crystal & symmetry & case & functional & computed band gap E$_{g}$ [eV] & experimental value \\
\hline
CdSiP2 & I-42d & -1.6% uniaxial strain along [110] & r2SCAN0+SOC & 2.87 & unstrained CdSiP2 (chalcopyrite, I-42d): band gap 2.2 eV (298 K) \\
C15 PuNi2 & Fd-3m & - & HSE06 & 0.00 & - \\